Computed values

When ZrRhAl5 (P4/mmm) is calculated with r2SCAN, the formation energy per atom is -0.69 eV per atom.
We ran PBEsol on Cs3Au2Cl3IBr (I-4m2, tetragonal) and found that its formation energy per atom is -1.15 eV per atom.